Simulation summary

Q: What does rev-vdW-DF2 give for the reaction SiH3CH3* → CH3* + SiH3* on Si-terminated IrSi(011) (axes b < a < c) precovered with 2.5 CH2CHCH2 per nm² (1.57 nm² cell)?
A: The length of the breaking C-Si bond in the transition state is 2.50 Å, the magnitude of the imaginary frequency at the transition state in the rigid-slab approximation is 287 1/cm, the Bader charge on the adsorbate in the transition state (net) is 0.18 e and the zero-point vibrational energy correction to the forward reaction barrier is -0.09 eV.